Calculated properties

Experiment gives Zn2SiO4 (willemite, R-3) a band gap of 5.4 eV and a density of 4 g/cm³. HSE06 predicts that zinc silicate phase III has a calculated minimum direct band gap of 4.66 eV, a density of 4.20 g/cc and an energy relative to the most stable decomposition products of 13 meV per atom. r2SCAN predicts that a (100)-oriented CaMgGeO4 olivine surface has a surface energy per unit area of 1.1 J/m². the study of a defect (r2SCAN, along one configuration coordinate) predicts that chromium substituting for aluminum (CrAl) in YAl7N8 (space group Cm) has a full width at half maximum of the defect emission at 300 K of 0.60 eV and a Huang–Rhys parameter S of the defect center of 10.0. HSE06 gives Y3ZnSi2 (space group Pnma) a calculated E_gap of 0.0 eV.